K2NiF4-type Ca2SiO4 (I4/mmm); DFT-LDA (remark: doubtful: it includes the strain energy of another functional's geometry); E_f: -3.31 eV per atom [measured: Ca2SiO4 (β, P21/c): formation enthalpy = -2308.5 kJ/mol, or -3.418 eV/atom (298 K)]